DFT results

crystal	space group	theory	result
La3Ga5O12	Ia-3d	r2SCANh	heat of formation -2.78 eV per atom
InLaO3	No. 148	HSE06	net magnetization 0.00 μB/atom